[r²SCAN0] Zr₂Ag (I4/mmm): ΔEf = -0.10 eV per atom
[DFT (LDA)] lithium gadolinium fluoride (I4₁/a): ΔEf = -3.95 eV per atom